We ran PBEsol on a sheet of Hf2ZrSnSe8 (remark: doubtful: the cell and its end members may not have kept one structure) and found that its mixing energy relative to isostructural Hf3ZrSe8 and ZrSn3Se8 sheets is 22.77 meV/atom.